crystal, system, method, remark, "difference in vacuum energy level, positively poled face minus negatively poled face [eV]"
vacuum-separated Hf0.5Zr0.5O2 (001) slab containing 6 cation planes and constructed from the non-centrosymmetric orthorhombic structure (space group Pca2_1), "alternating hafnium and zirconium planes, polar c axis, 1 HCl taken up for every 26 Å² of each face, faces designated by the polarization as cut", LDA on r²SCAN+rVV10 geometries, "not checked against measurements; the film left that phase as it relaxed, and what it became depends on the search; sensitive to the arrangement of H", 0.42